Calculated properties

r2SCAN run on ScRh6SiP3 (space group #174) finished: states at the Fermi level = 0.57 per eV per atom
r2SCAN run on Sc3CuAl (space group #63) finished: states at the Fermi level = 0.68 per eV per atom